Relaxed structures from a DFT study of Ru(EtCp)2 adsorbed on bare β-Ga2O3(010)

They can include metastable forms and reference structures, such as a clean host or a free molecule. Learned potentials proposed many of the starting structures, and made any amorphous part.

A slab (C14Ga48H18O72Ru), relaxed in r2SCAN+rVV10 with the first 40 atoms held:
153
Lattice="11.595 0 0 -2.9132 11.8541 0 0 0 32" pbc="T T F"
O 1.456 0.069 5.014
O 7.253 0.069 5.014
O 1.499 3.641 5.036
O 7.296 3.641 5.036
O 4.134 3.983 5
O 9.931 3.983 5
O -1.263 7.878 5.001
O 4.535 7.878 5.001
O 1.372 8.219 5.035
O 7.17 8.219 5.035
O 1.415 11.791 5.014
O 7.213 11.791 5.014
Ga 1.415 1.8 5.404
Ga 7.213 1.8 5.404
Ga -0.049 4.481 5.366
Ga 5.748 4.481 5.366
Ga 2.92 7.38 5.366
Ga 8.718 7.38 5.366
Ga 1.456 10.06 5.404
Ga 7.253 10.06 5.404
Ga 4.34 0.983 6.488
Ga 10.137 0.983 6.488
Ga 3.006 4.064 6.47
Ga 8.803 4.064 6.47
Ga -0.135 7.796 6.471
Ga 5.663 7.796 6.471
Ga -1.469 10.877 6.488
Ga 4.329 10.877 6.488
O 0.099 5.854 6.574
O 5.896 5.854 6.574
O 2.772 6.006 6.574
O 8.57 6.006 6.574
O 0.068 2.008 6.723
O 5.866 2.008 6.723
O 2.818 2.07 6.684
O 8.616 2.07 6.684
O 0.053 9.79 6.684
O 5.85 9.79 6.684
O 2.803 9.852 6.723
O 8.6 9.852 6.723
O 4.485 7.786 8.048
O 1.493 0.003 8.088
O 4.288 0.011 8.094
O 10.089 0.005 8.082
O 1.556 3.874 8.131
O 7.363 3.875 8.12
O 4.183 4.065 8.056
O 9.985 4.072 8.061
O -1.313 7.79 8.061
O 1.311 7.982 8.126
O 7.111 7.983 8.124
O 4.376 11.84 8.118
Ga 1.325 1.906 8.245
Ga 7.126 1.894 8.241
Ga 0.008 4.926 8.197
Ga 5.806 4.909 8.187
Ga 2.866 6.942 8.192
Ga 8.663 6.939 8.195
Ga 1.548 9.957 8.24
Ga 7.341 9.954 8.25
Ga 3.001 4.022 9.545
Ga 8.797 4.032 9.547
Ga 5.669 7.833 9.537
Ga 4.323 1.008 9.614
Ga 10.115 1.013 9.586
Ga -0.128 7.844 9.551
Ga -1.45 10.846 9.599
O 0.143 1.857 9.741
O 5.93 1.884 9.729
O 2.767 2.05 9.685
O 8.565 2.065 9.667
O 0.021 5.931 9.715
O 2.808 5.922 9.696
O 5.851 5.922 9.69
O 8.648 5.938 9.714
O 0.107 9.808 9.665
O 5.905 9.812 9.675
O 2.736 10 9.722
O 8.521 10.009 9.746
Ga 4.356 10.856 9.674
O 4.406 7.875 11.014
O 1.5 3.858 11.117
O 4.253 3.95 11.067
O 7.302 3.888 11.108
O 10.056 3.912 11.088
O -1.391 7.965 11.086
O 1.356 7.991 11.103
O 7.154 7.998 11.103
O 4.26 0.071 11.24
O 10.012 0.096 11.21
O -1.336 11.771 11.226
Ga 1.326 1.86 11.328
Ga 7.099 1.903 11.305
Ga -0.016 4.948 11.311
Ga 5.776 4.977 11.302
Ga 2.877 6.9 11.298
Ga 8.675 6.933 11.308
Ga 1.63 9.97 11.312
Ga 7.315 9.998 11.339
O 4.413 11.831 11.275
Ga 10.169 1.508 12.364
Ga 2.909 4.138 12.381
Ga 8.695 4.159 12.39
Ga -0.035 7.726 12.39
Ga 5.711 7.761 12.356
Ga -1.495 10.362 12.397
Ga 4.361 1.433 12.463
O 5.825 9.578 12.703
O 2.769 9.826 12.734
Ga 4.334 10.636 12.705
O 0.192 1.941 12.8
O 5.961 2.04 12.781
O 2.827 2.306 12.78
O 8.618 2.315 12.759
O 2.857 5.867 12.787
O 8.673 5.887 12.786
O -0.009 5.995 12.787
O 5.786 6.027 12.78
O 0.055 9.55 12.812
O 8.472 9.934 12.801
H 1.471 11.621 13.849
H 6.947 0.811 14.059
H 9.633 0.304 14.458
H 6.747 4.826 14.608
C 4.465 11.8 14.58
H 7.752 3.357 14.653
C 5.881 11.658 14.921
C 1.403 11.788 14.937
H 2.019 9.751 15.064
H 4.662 0.933 15.211
H 0.35 11.693 15.203
C 7.318 4.159 15.258
C 3.726 10.922 15.501
C 2.248 10.692 15.573
H 8.128 4.743 15.698
H 5.566 3.054 15.846
C 6.005 10.64 15.898
C 6.428 3.533 16.321
C 4.697 10.201 16.257
H 6.934 10.265 16.295
H 1.978 10.576 16.627
Ru 7.772 0.493 16.674
H 9.296 2.981 16.912
H 6.016 4.319 16.966
H 4.467 9.443 16.991
C 7.121 2.538 17.2
C 8.53 2.407 17.411
C 6.475 1.582 18.048
H 5.407 1.434 18.121
C 8.75 1.386 18.384
C 7.474 0.874 18.781
H 9.709 1.058 18.756
H 7.3 0.094 19.506

A slab (C14Ga48H18O72Ru), relaxed in r2SCAN+rVV10 with the first 40 atoms held:
153
Lattice="11.595 0 0 -2.9132 11.8541 0 0 0 32" pbc="T T F"
O 1.456 0.069 5.014
O 7.253 0.069 5.014
O 1.499 3.641 5.036
O 7.296 3.641 5.036
O 4.134 3.983 5
O 9.931 3.983 5
O -1.263 7.878 5.001
O 4.535 7.878 5.001
O 1.372 8.219 5.035
O 7.17 8.219 5.035
O 1.415 11.791 5.014
O 7.213 11.791 5.014
Ga 1.415 1.8 5.404
Ga 7.213 1.8 5.404
Ga -0.049 4.481 5.366
Ga 5.748 4.481 5.366
Ga 2.92 7.38 5.366
Ga 8.718 7.38 5.366
Ga 1.456 10.06 5.404
Ga 7.253 10.06 5.404
Ga 4.34 0.983 6.488
Ga 10.137 0.983 6.488
Ga 3.006 4.064 6.47
Ga 8.803 4.064 6.47
Ga -0.135 7.796 6.471
Ga 5.663 7.796 6.471
Ga -1.469 10.877 6.488
Ga 4.329 10.877 6.488
O 0.099 5.854 6.574
O 5.896 5.854 6.574
O 2.772 6.006 6.574
O 8.57 6.006 6.574
O 0.068 2.008 6.723
O 5.866 2.008 6.723
O 2.818 2.07 6.684
O 8.616 2.07 6.684
O 0.053 9.79 6.684
O 5.85 9.79 6.684
O 2.803 9.852 6.723
O 8.6 9.852 6.723
O 4.186 4.072 8.043
O 4.293 0.032 8.135
O 10.088 0.002 8.088
O 1.558 3.874 8.118
O 7.359 3.874 8.125
O 9.983 4.067 8.06
O -1.316 7.796 8.061
O 4.484 7.797 8.054
O 1.307 7.993 8.121
O 7.112 7.984 8.126
O -1.423 11.846 8.087
O 4.384 11.847 8.094
Ga 1.333 1.898 8.247
Ga 7.115 1.899 8.239
Ga 0.007 4.918 8.193
Ga 5.805 4.914 8.186
Ga 8.664 6.936 8.197
Ga 2.86 6.954 8.185
Ga 1.543 9.979 8.24
Ga 7.345 9.952 8.243
Ga 2.999 4.024 9.524
Ga 8.798 4.016 9.549
Ga -0.124 7.837 9.545
Ga 5.668 7.836 9.54
Ga 10.12 1.008 9.601
Ga -1.452 10.84 9.598
Ga 4.352 10.849 9.614
Ga 4.315 0.997 9.719
O 0.153 1.837 9.746
O 5.935 1.859 9.725
O 2.763 2.044 9.669
O 8.563 2.047 9.669
O 0.021 5.931 9.704
O 2.816 5.936 9.684
O 5.867 5.937 9.686
O 8.649 5.928 9.712
O 0.111 9.806 9.678
O 5.904 9.804 9.682
O 2.736 9.993 9.732
O 8.524 9.992 9.74
O 4.268 3.987 11.006
O 1.5 3.867 11.074
O 7.327 3.867 11.1
O 10.068 3.9 11.076
O -1.39 7.943 11.083
O 4.414 7.899 11.058
O 1.363 7.984 11.103
O 7.168 7.992 11.119
O 10.016 0.079 11.225
O -1.339 11.742 11.225
O 4.43 11.784 11.238
O 4.274 0.071 11.348
Ga 1.373 1.846 11.323
Ga 7.063 1.877 11.293
Ga -0.007 4.938 11.295
Ga 5.803 4.955 11.277
Ga 2.882 6.888 11.295
Ga 8.686 6.905 11.311
Ga 1.568 9.985 11.301
Ga 7.343 9.989 11.328
Ga 2.93 4.108 12.319
Ga 10.193 1.475 12.405
Ga 8.722 4.124 12.387
Ga -0.031 7.7 12.382
Ga 5.751 7.713 12.373
Ga -1.505 10.353 12.41
Ga 4.3 10.44 12.474
O 2.833 2.285 12.632
O 5.978 2.029 12.749
Ga 4.371 1.305 12.825
O 0.228 1.896 12.809
O 8.655 2.304 12.813
O 2.876 5.834 12.77
O 8.68 5.855 12.789
O -0.001 5.972 12.784
O 5.815 5.979 12.778
O 0.038 9.521 12.796
O 5.829 9.542 12.768
O 2.696 9.835 12.778
O 8.463 9.917 12.809
H 1.222 11.144 13.697
H 4.836 4.11 13.923
H 6.814 0.228 13.988
H 1.771 0.596 14.46
C 1.012 11.745 14.588
H 7.251 2.808 14.706
H 5.179 11.046 14.777
C 4.594 3.81 14.933
C 4.295 11.675 14.934
C 2.617 0.292 15.069
H 2.385 4.139 15.145
H 7.335 4.462 15.27
H 3.108 9.918 15.317
H 7.546 0.72 15.45
C 7.071 3.441 15.578
C 3.333 3.859 15.583
Ru 4.081 1.791 15.744
C 3.229 10.925 15.731
C 1.867 11.55 15.744
C 5.606 3.434 15.869
C 2.665 0.318 16.485
H 8.99 2.976 16.459
C 7.941 3.025 16.756
H 3.572 10.809 16.762
C 3.548 3.491 16.945
C 1.072 11.807 16.896
H 1.85 0.594 17.137
H 7.653 2.043 17.139
C 4.946 3.231 17.119
H 7.862 3.737 17.58
H 2.789 3.425 17.71
H 1.419 11.732 17.916
H 5.422 2.941 18.043

A slab (C14Ga48H18O72Ru), relaxed in r2SCAN+rVV10 with the first 40 atoms held:
153
Lattice="11.595 0 0 -2.9132 11.8541 0 0 0 32" pbc="T T F"
O 1.456 0.069 5.014
O 7.253 0.069 5.014
O 1.499 3.641 5.036
O 7.296 3.641 5.036
O 4.134 3.983 5
O 9.931 3.983 5
O -1.263 7.878 5.001
O 4.535 7.878 5.001
O 1.372 8.219 5.035
O 7.17 8.219 5.035
O 1.415 11.791 5.014
O 7.213 11.791 5.014
Ga 1.415 1.8 5.404
Ga 7.213 1.8 5.404
Ga -0.049 4.481 5.366
Ga 5.748 4.481 5.366
Ga 2.92 7.38 5.366
Ga 8.718 7.38 5.366
Ga 1.456 10.06 5.404
Ga 7.253 10.06 5.404
Ga 4.34 0.983 6.488
Ga 10.137 0.983 6.488
Ga 3.006 4.064 6.47
Ga 8.803 4.064 6.47
Ga -0.135 7.796 6.471
Ga 5.663 7.796 6.471
Ga -1.469 10.877 6.488
Ga 4.329 10.877 6.488
O 0.099 5.854 6.574
O 5.896 5.854 6.574
O 2.772 6.006 6.574
O 8.57 6.006 6.574
O 0.068 2.008 6.723
O 5.866 2.008 6.723
O 2.818 2.07 6.684
O 8.616 2.07 6.684
O 0.053 9.79 6.684
O 5.85 9.79 6.684
O 2.803 9.852 6.723
O 8.6 9.852 6.723
O 4.293 0.007 8.086
O 7.288 0.006 8.087
O 10.085 0.006 8.086
O 1.567 3.876 8.12
O 7.354 3.877 8.132
O 4.191 4.074 8.058
O 9.982 4.065 8.058
O -1.313 7.782 8.052
O 4.485 7.789 8.058
O 1.311 7.98 8.122
O 7.114 7.982 8.131
O -1.422 11.841 8.116
Ga 1.33 1.895 8.241
Ga 7.12 1.909 8.245
Ga 0.01 4.91 8.187
Ga 5.807 4.929 8.197
Ga 2.865 6.942 8.193
Ga 8.665 6.935 8.196
Ga 1.54 9.954 8.249
Ga 7.348 9.954 8.249
Ga 3.003 4.035 9.542
Ga 8.801 4.017 9.548
Ga -0.128 7.83 9.54
Ga 5.668 7.853 9.548
Ga 4.317 1.014 9.595
Ga 10.119 1.006 9.597
Ga 4.346 10.846 9.595
O 0.132 1.885 9.73
O 5.936 1.865 9.74
O 2.769 2.067 9.668
O 8.565 2.054 9.679
O 0.044 5.917 9.695
O 2.846 5.94 9.711
O 5.834 5.943 9.71
O 8.618 5.917 9.705
O 0.107 9.804 9.667
O 5.898 9.808 9.656
O 2.727 9.999 9.742
O 8.529 10.014 9.74
Ga -1.438 10.852 9.667
O -1.386 7.881 11.029
O 1.504 3.883 11.11
O 4.26 3.941 11.07
O 7.292 3.861 11.124
O 10.052 3.922 11.088
O 1.364 7.987 11.104
O 4.415 7.955 11.085
O 7.176 8.011 11.118
O 4.224 0.075 11.208
O 10.043 0.091 11.231
O 4.45 11.784 11.218
Ga 1.316 1.902 11.302
Ga 7.099 1.867 11.332
Ga -0.021 4.969 11.305
Ga 5.782 4.964 11.307
Ga 2.886 6.925 11.311
Ga 8.68 6.904 11.301
Ga 1.535 9.98 11.339
O -1.363 11.836 11.258
Ga 7.441 9.995 11.354
Ga 4.359 1.437 12.412
Ga 10.161 1.504 12.387
Ga 8.692 4.146 12.39
Ga 2.913 4.157 12.38
Ga 5.775 7.739 12.387
Ga -0.074 7.752 12.366
Ga 4.316 10.386 12.399
O 2.83 2.322 12.745
O 0.053 9.575 12.689
Ga -1.422 10.649 12.691
O 5.971 1.936 12.806
O 0.177 2.005 12.794
O 8.615 2.312 12.791
O 2.877 5.882 12.794
O 8.667 5.874 12.794
O -0.006 6.015 12.782
O 5.802 6.008 12.786
O 5.868 9.571 12.788
O 2.697 9.921 12.8
O 8.572 9.914 12.784
H 1.322 0.873 14.051
C 1.865 0.047 14.517
H 4.012 0.808 14.632
H 2.018 3.246 14.842
H 0.892 4.617 14.763
C 3.272 0.057 14.885
H -1.37 7.66 14.858
H 0.391 7.649 15.146
H 8.919 10.465 15.179
C -1.645 10.777 15.255
C 1.448 3.963 15.44
C -0.591 7.616 15.626
C 0.616 10.79 15.714
H -0.253 2.687 15.782
C -0.604 10.084 15.94
H 2.153 4.587 15.994
H -0.683 6.644 16.113
H 1.582 10.505 16.101
C 0.506 3.21 16.371
C -0.746 8.766 16.627
Ru 2.085 0.32 16.658
H -0.038 3.926 17
H -1.725 8.708 17.11
C 1.182 2.222 17.274
H 3.319 2.883 17.302
H 0.007 8.681 17.415
C 2.561 2.201 17.655
H 11.092 0.877 17.874
C 0.543 1.133 17.954
C 2.771 1.112 18.555
C 1.516 0.451 18.745
H 3.709 0.841 19.015
H -1.574 11.447 19.375

A slab (C14Ga48H18O72Ru), relaxed in r2SCAN+rVV10 with the first 40 atoms held:
153
Lattice="11.595 0 0 -2.9132 11.8541 0 0 0 32" pbc="T T F"
O 1.456 0.069 5.014
O 7.253 0.069 5.014
O 1.499 3.641 5.036
O 7.296 3.641 5.036
O 4.134 3.983 5
O 9.931 3.983 5
O -1.263 7.878 5.001
O 4.535 7.878 5.001
O 1.372 8.219 5.035
O 7.17 8.219 5.035
O 1.415 11.791 5.014
O 7.213 11.791 5.014
Ga 1.415 1.8 5.404
Ga 7.213 1.8 5.404
Ga -0.049 4.481 5.366
Ga 5.748 4.481 5.366
Ga 2.92 7.38 5.366
Ga 8.718 7.38 5.366
Ga 1.456 10.06 5.404
Ga 7.253 10.06 5.404
Ga 4.34 0.983 6.488
Ga 10.137 0.983 6.488
Ga 3.006 4.064 6.47
Ga 8.803 4.064 6.47
Ga -0.135 7.796 6.471
Ga 5.663 7.796 6.471
Ga -1.469 10.877 6.488
Ga 4.329 10.877 6.488
O 0.099 5.854 6.574
O 5.896 5.854 6.574
O 2.772 6.006 6.574
O 8.57 6.006 6.574
O 0.068 2.008 6.723
O 5.866 2.008 6.723
O 2.818 2.07 6.684
O 8.616 2.07 6.684
O 0.053 9.79 6.684
O 5.85 9.79 6.684
O 2.803 9.852 6.723
O 8.6 9.852 6.723
O -1.318 7.786 8.043
O 4.294 0.017 8.089
O 7.29 0.005 8.087
O 10.082 0.007 8.086
O 1.563 3.865 8.119
O 7.353 3.877 8.126
O 4.186 4.065 8.059
O 9.982 4.062 8.055
O 4.484 7.796 8.058
O 1.308 7.986 8.115
O 7.112 7.988 8.132
O -1.423 11.824 8.144
Ga 1.329 1.877 8.241
Ga 7.121 1.909 8.242
Ga 0.01 4.905 8.185
Ga 5.801 4.923 8.195
Ga 2.863 6.948 8.189
Ga 8.661 6.94 8.188
Ga 1.532 9.964 8.243
Ga 7.357 9.959 8.246
Ga 2.99 4.029 9.541
Ga 8.797 4.018 9.541
Ga -0.133 7.833 9.524
Ga 4.323 1.024 9.601
Ga 10.116 1.01 9.597
Ga 5.666 7.851 9.55
Ga 4.342 10.851 9.598
O 0.14 1.86 9.735
O 5.942 1.872 9.739
O 2.759 2.053 9.68
O 8.565 2.056 9.676
O 0.042 5.918 9.688
O 2.845 5.936 9.698
O 5.823 5.94 9.705
O 8.599 5.915 9.689
O 0.104 9.817 9.667
O 5.901 9.816 9.669
O 2.716 10.015 9.739
O 8.525 10.018 9.745
Ga -1.444 10.87 9.74
O -1.409 7.871 11.002
O 1.511 3.884 11.094
O 4.256 3.932 11.065
O 7.293 3.864 11.119
O 10.046 3.941 11.075
O 1.36 7.986 11.068
O 4.395 7.96 11.075
O 7.141 8.004 11.113
O 4.213 0.112 11.222
O 10.024 0.096 11.23
O 4.437 11.783 11.222
Ga 1.332 1.875 11.303
Ga 7.104 1.868 11.332
Ga -0.016 4.963 11.298
Ga 5.777 4.958 11.299
Ga 2.874 6.923 11.291
Ga 8.653 6.902 11.276
Ga 1.487 10.005 11.305
Ga 7.391 10.002 11.315
O -1.393 11.791 11.381
Ga -0.073 7.747 12.315
Ga 4.363 1.473 12.441
Ga 10.168 1.492 12.398
Ga 2.909 4.167 12.371
Ga 8.695 4.15 12.383
Ga 5.739 7.737 12.391
Ga 4.261 10.388 12.403
O 0.017 9.571 12.601
O 5.988 1.943 12.813
O 0.18 2.045 12.761
O 2.831 2.347 12.774
O 8.623 2.317 12.78
O 2.864 5.893 12.782
O 8.641 5.884 12.781
O -0.017 6.022 12.771
O 5.779 6.002 12.777
O 5.802 9.562 12.802
O 8.462 9.887 12.785
O 2.629 9.961 12.797
Ga -1.507 10.56 12.864
H 1.472 0.835 13.893
H 9.507 7.933 13.936
H 1.055 11.339 13.979
C 1.951 0.292 14.711
H 10.779 1.698 14.803
H 7.072 7.051 14.809
H 7.346 9.545 14.762
C 0.403 11.656 14.79
C -1.769 8.202 14.932
H 7.634 11.793 14.994
H 0.373 7.547 15.058
H 5.631 7.88 15.433
C 10.598 0.898 15.521
C -0.501 7.975 15.528
C 6.691 7.687 15.615
C 7.474 9.001 15.699
Ru -0.963 10.149 15.7
C 8.929 8.747 15.91
H 9.634 1.082 15.996
C 1.446 0.381 16.06
C 0.73 11.468 16.154
C 0.128 0.896 16.549
H 6.767 7.109 16.54
H 7.09 9.624 16.513
H 1.669 11.088 16.526
H 0.272 1.918 16.92
C -0.593 8.385 16.891
C -0.409 11.83 16.931
C -1.929 8.841 17.128
H 11.437 0.297 17.419
H 0.206 8.348 17.616
H -0.48 11.794 18.008
H 9.277 9.21 18.066

A slab (C14Ga48H18O72Ru), relaxed in r2SCAN+rVV10 with the first 40 atoms held:
153
Lattice="11.595 0 0 -2.9132 11.8541 0 0 0 32" pbc="T T F"
O 1.456 0.069 5.014
O 7.253 0.069 5.014
O 1.499 3.641 5.036
O 7.296 3.641 5.036
O 4.134 3.983 5
O 9.931 3.983 5
O -1.263 7.878 5.001
O 4.535 7.878 5.001
O 1.372 8.219 5.035
O 7.17 8.219 5.035
O 1.415 11.791 5.014
O 7.213 11.791 5.014
Ga 1.415 1.8 5.404
Ga 7.213 1.8 5.404
Ga -0.049 4.481 5.366
Ga 5.748 4.481 5.366
Ga 2.92 7.38 5.366
Ga 8.718 7.38 5.366
Ga 1.456 10.06 5.404
Ga 7.253 10.06 5.404
Ga 4.34 0.983 6.488
Ga 10.137 0.983 6.488
Ga 3.006 4.064 6.47
Ga 8.803 4.064 6.47
Ga -0.135 7.796 6.471
Ga 5.663 7.796 6.471
Ga -1.469 10.877 6.488
Ga 4.329 10.877 6.488
O 0.099 5.854 6.574
O 5.896 5.854 6.574
O 2.772 6.006 6.574
O 8.57 6.006 6.574
O 0.068 2.008 6.723
O 5.866 2.008 6.723
O 2.818 2.07 6.684
O 8.616 2.07 6.684
O 0.053 9.79 6.684
O 5.85 9.79 6.684
O 2.803 9.852 6.723
O 8.6 9.852 6.723
O 4.186 4.072 8.043
O 4.294 0.032 8.135
O 10.089 0.001 8.088
O 1.558 3.874 8.119
O 7.36 3.874 8.125
O 9.984 4.067 8.059
O -1.315 7.796 8.062
O 4.484 7.797 8.054
O 1.308 7.994 8.121
O 7.113 7.984 8.126
O -1.423 11.846 8.087
O 4.385 11.847 8.094
Ga 1.334 1.899 8.248
Ga 7.116 1.899 8.238
Ga 0.008 4.919 8.193
Ga 5.805 4.914 8.186
Ga 8.665 6.937 8.197
Ga 2.861 6.954 8.185
Ga 1.543 9.979 8.241
Ga 7.346 9.952 8.243
Ga 3 4.024 9.525
Ga 8.799 4.016 9.549
Ga -0.123 7.837 9.546
Ga 5.668 7.835 9.539
Ga 10.122 1.008 9.601
Ga -1.45 10.841 9.597
Ga 4.354 10.849 9.614
Ga 4.316 0.997 9.719
O 0.154 1.836 9.747
O 5.936 1.86 9.724
O 2.765 2.043 9.67
O 8.564 2.047 9.668
O 0.023 5.931 9.705
O 2.817 5.937 9.684
O 5.868 5.937 9.685
O 8.651 5.929 9.712
O 0.112 9.806 9.679
O 5.905 9.803 9.682
O 2.737 9.993 9.732
O 8.526 9.992 9.74
O 4.269 3.987 11.006
O 1.503 3.866 11.075
O 7.33 3.869 11.098
O 10.071 3.901 11.075
O -1.387 7.944 11.084
O 4.416 7.899 11.058
O 1.365 7.985 11.105
O 7.17 7.991 11.119
O 10.018 0.077 11.225
O -1.337 11.742 11.225
O 4.432 11.784 11.236
O 4.277 0.072 11.349
Ga 1.376 1.846 11.324
Ga 7.067 1.878 11.291
Ga -0.005 4.939 11.296
Ga 5.805 4.954 11.276
Ga 2.885 6.888 11.296
Ga 8.688 6.905 11.312
Ga 1.571 9.986 11.303
Ga 7.346 9.988 11.327
Ga 2.933 4.107 12.321
Ga 10.196 1.472 12.405
Ga 8.725 4.124 12.386
Ga -0.028 7.701 12.383
Ga 5.754 7.712 12.372
Ga -1.502 10.352 12.408
Ga 4.305 10.441 12.473
O 2.836 2.285 12.636
O 5.979 2.036 12.745
Ga 4.375 1.307 12.825
O 0.23 1.895 12.809
O 8.658 2.303 12.809
O 2.877 5.834 12.77
O 8.682 5.855 12.79
O 0.001 5.973 12.784
O 5.818 5.979 12.777
O 0.042 9.522 12.798
O 5.833 9.542 12.768
O 2.701 9.837 12.78
O 8.466 9.917 12.809
H 1.238 11.147 13.704
H 4.83 4.122 13.919
H 6.833 0.255 13.98
H 1.789 0.589 14.483
C 1.034 11.751 14.596
H 7.258 2.822 14.679
H 5.205 11.073 14.756
C 4.599 3.82 14.93
C 4.321 11.698 14.921
C 2.641 0.293 15.086
H 2.392 4.14 15.165
H 7.338 4.483 15.223
H 3.144 9.935 15.309
H 7.574 0.741 15.439
C 7.085 3.464 15.547
C 3.345 3.864 15.594
Ru 4.104 1.8 15.748
C 3.263 10.943 15.723
C 1.899 11.561 15.745
C 5.623 3.45 15.855
H 9.02 3.029 16.406
C 2.7 0.321 16.502
C 7.974 3.067 16.716
H 3.612 10.826 16.753
C 1.111 11.816 16.903
C 3.576 3.499 16.954
H 7.705 2.083 17.11
C 4.978 3.245 17.113
H 1.889 0.595 17.16
H 7.896 3.783 17.537
H 2.826 3.43 17.727
H 1.466 11.744 17.92
H 5.465 2.958 18.033

The free adsorbate (C14H18Ru), relaxed in r2SCAN+rVV10:
33
C14H18Ru
Ru 0.756 -0.446 0.508
C 0.688 -2.566 0.021
C -0.322 -1.887 -0.734
C -1.786 -2.196 -0.706
C -2.68 -1.023 -1.084
C 0.348 -0.939 -1.575
C 1.753 -1.033 -1.335
C 1.965 -2.044 -0.349
H 0.506 -3.347 0.744
H -1.979 -3.032 -1.391
H -2.047 -2.556 0.293
H -2.493 -0.173 -0.425
H -3.733 -1.295 -1.01
H -2.496 -0.697 -2.11
H -0.128 -0.272 -2.276
H 2.52 -0.449 -1.819
H 2.919 -2.355 0.047
C 1.532 1.428 1.304
C 0.138 1.588 1.018
C -0.485 2.599 0.108
C 0.394 3.001 -1.07
C -0.57 0.652 1.84
C 0.377 -0.079 2.62
C 1.68 0.402 2.288
H 2.339 1.984 0.852
H -1.436 2.201 -0.257
H -0.735 3.492 0.694
H 0.676 2.122 -1.652
H 1.311 3.487 -0.734
H -0.128 3.7 -1.725
H -1.643 0.532 1.871
H 0.15 -0.853 3.337
H 2.611 0.054 2.707
